Computed values

Formula & Case & Theory & Spin density integrated over the atom's Voronoi cell [electrons] \\
\hline
silicon (Si) & lattice vacancy next to a substitutional Zn atom, charge -1, spin 1/2, about Cs symmetry, nucleus: Si with 3 Si at 2.36 to 2.41 Å and 1 Zn at 2.76 Å, 3.62 Å from the atom with the most spin, mean of 2 alike & DD-PBE0 on HSE06 geometries & 0.048 \\